Simulation summary

Within r2SCAN-D4//ωB97X-D3(BJ), the gas-phase abstraction ScCp2Cl + SiH3 → ScCp2 + SiH3Cl (remark: the same calculation in ωB97M-V missed its lab check on activation energies; the saddle lies below the separated products) is found to have an activation enthalpy at 298 K (from separated reactants, doublet path) of -27.9 kJ/mol.
Within RPBE, interstitial oxygen in the asymmetric Σ17 (1 $\bar{5}$ 5)/($\bar{7}$ $\bar{1}$ 1) boundary with 61.9° misorientation in fluorite-structured CoSi$_{2}$ (rank 70 among 77 sites, lowest MLIP energy first, solute density 0.99 nm⁻²) (remark: not checked against measurements; may depend on the cell's size) is found to have a segregation energy from its most stable site in bulk CoSi2 (negative if bound) of 0.64 eV.
Within LAK on r2SCAN geometries, AlAs (F-43m) at a substitutional Ge doping level of 6.8×10²⁰ cm⁻³ (Al-site dopant fraction x = 3.12%) (periodic charge-neutral doping, pristine r2SCAN lattice constants, SOC not included) (remark: not checked against measurements) is found to have a magnetic moment per dopant of 0.96 μB, a magnetic moment on Ge of 0.18 μB and a magnetic moment on Ge's neighbors of 0.25 μB.
The band of the O-H stretch of OH bonded to Si (2 modes per cell) at the reacting site before the step O-H* + Hf(NMe2)4 → O-Hf(NMe2)3* + HNMe2 on Si$_{0.5}$Ge$_{0.5}$(100), dimers OH-terminated on Si and H-terminated on Ge, alternating sides along the row (cell area 1.2 nm²) was studied in r2SCAN+rVV10 (remark: not checked against measurements; one random arrangement of the alloy), where its infrared intensity (per cell, field normal to the surface) equals 35 km/mol.
Within rev-vdW-DF2, an antiparallel bilayer of CdCl2 on SnSe2 in AbC AcB stacking (sites lettered from the bottom, anions in capitals, strained to a common lattice) (remark: not checked against measurements) is found to have a valence band maximum relative to the vacuum above of -6.082 eV and a conduction band minimum relative to the vacuum above of -5.368 eV.
Within HSE06, Ga at the Al position paired with a native N interstitial (Ga$_\text{Al}$–N$_\text{i}$) in w-AlN (charge +1, spin 1, about Cs symmetry, nucleus: N with 1 N at 1.27 Å, 1 Al at 1.90 Å and 1 Ga at 1.96 Å, part of the defect and with the most spin) is found to have a net p spin on the atom (in its PAW sphere) of 0.573 electrons.
A Zn atom (bonded to 4 O; 3.90 Å from the defect) at an O vacancy (charge 0; the missing O was bonded to 2 In and 2 Zn; nearest metals In at 1.9 Å, In at 1.9 Å, Zn at 2.2 Å, Zn at 2.3 Å and Ga at 3.4 Å) in a-InGaZnO$_{4}$ cooled at a rate of 3 × 10¹² K/s was studied in LAK on r2SCAN geometries (remark: such values missed their lab check; a learned potential made the glass; the sign means little, as η is near 1), where its quadrupole coupling C_Q of ⁶⁷Zn equals 15.2 MHz.
Within PBEsol, the band of the symmetric C-H stretch of CH3 bonded to C (6 modes per cell) at the reacting site after the step Si-H* + Mo(NtBu)2(NMe2)2 → Si-Mo(NtBu)2(NMe2)* + HNMe2 on Si(100)-(2×1)-H phase with all dimers doubly occupied as H–Si–Si–H (cell area 1.2 nm²) (remark: the product may have lower forms) is found to have a harmonic wavenumber (intensity-weighted mean) of 2948 cm-1.
perovskite SrZrO$_{3}$ with 1 Zr substituting for Sr and 1 Sr vacancy per 8 formula units (minimum-energy configuration among those tried, full stress relaxation, space group 25, pseudocubic axes a ≤ b ≤ c) was studied in PBEsol (remark: the same calculation in r2SCAN+rVV10 missed its lab check; the cell is polar, so this may be a frozen ferroelectric's response), where its soft-mode frequency along a equals 39 cm-1, its soft-mode frequency along b equals 73 cm-1, its soft-mode frequency along c equals 194 cm-1, its soft-mode share of the ionic permittivity along a equals 0.50, its soft-mode share of the ionic permittivity along b equals 0.14 and its soft-mode share of the ionic permittivity along c equals 0.29.
the aqueous cleavage of the Si-Sb bond of SiH2(OH)-SbH2 (a cluster model of antimony-doped silicon) by acid hydrolysis with H3O⁺ (3 additional explicit water molecules, 1 M etchant, associative mechanism) was studied in DLPNO-CCSD(T)/CBS//B3LYP-D4 plus ωB97M-V/SMD solvation (remark: this method missed its lab check; no saddle was found, so a constrained structure stands in for it; probably too high, as the hydronium must stay beside the bond), where its Gibbs energy of the second transition state relative to the separated reactants (Si-O forms, 25 °C) equals 100.1 kJ/mol.
SiCl$_{3}$(ads) → SiCl$_{2}$(ads) + Cl(ads) on Ni-terminated δ-Ni$_{2}$Si(100) (axes b < a < c), Si-precovered at 13.4 nm⁻² (surface cell area 1.05 nm²) was studied in harmonic transition-state theory on RPBE//rev-vdW-DF2 (remark: the surface itself rearranges; the barrier may be too high, as the path starts above the reactants' lowest state; the saddle has no imaginary mode on a rigid slab), where its log10 of the forward rate constant in s⁻¹ (200 °C) equals 3.7, its log10 of the forward rate constant in s⁻¹ (300 °C) equals 5.2 and its log10 of the forward rate constant in s⁻¹ (400 °C) equals 6.2.
Within r2SCAN on HSE06 geometries, N at the O position paired with H in an interstitial position (N$_\text{O}$–H$_\text{i}$) in MgO in Fm$\bar{3}$m (charge +1, spin 1/2, about Cs symmetry, nucleus: O with 6 Mg at 2.10 to 2.12 Å, 2.96 Å from the atom with the most spin, mean of 2 alike) (remark: in a test radical the isotropic part was over 25% off the all-electron value) is found to have an isotropic ¹⁷O hyperfine coupling a of -1.33 MHz and an axial ¹⁷O hyperfine coupling b (A∥ = a + 2b) of -2.78 MHz.